compound  symmetry  system  functional  remark  mean electron mass [electron masses]
Ca3AsPO8  #160  -  DFT-PBEsol  -  0.50
CrWMo2O12  P1  -  PBE+U  doubtful  0.84
WSSe  #164  2D form, 1 layer  WC  doubtful  0.68
SnPbGe6Te8  #8  -  revPBE  doubtful  0.25
InGaSe2  R3m  -  PBE+D3(BJ)  -  0.07
In3Ga3Se4Te2  #8  2D form, 2 layers  PBE+D3(BJ)  -  0.14
Al4AsPSb2  #6  -  rSCAN  -  0.35
SnSSe  #156  2D form, 5 layers  DFT (LDA)  -  0.36
CdI2-type HfS2  -  2D form, 3 layers  DFT-r2SCAN  -  0.47
orthorhombic Sb2Se3  -  2D form, 1 layer  r2SCAN+D3(BJ)  -  0.15
HfSnS4  Pc  -  DFT-PBEsol  -  0.55
ZnPS3  C2/m  sheet, 2 layers  GLLB-SC  -  0.27
NiTiCl6  #146  2D form, 2 layers  DFT (LDA)  doubtful  2.67
BaSrGaVO6  #216  -  DFT-PBEsol  -  1.57
NbMo2ReS8  #6  -  PBE+D3(BJ)  -  0.70
Ga4NAs3  I-42m  -  DFT-r2SCAN  doubtful: the gap is so narrow that the bands may be inverted  0.03
FeTeS  #31  -  DFT-PBE  doubtful  1.43
Sr2TiHfO6  #87  -  DFT-r2SCAN  doubtful  0.82
ordered Sc0.6Al0.4N  #12  -  DFT-PBE  -  0.34
HfGeSn2O8  #71  -  PW91  -  0.22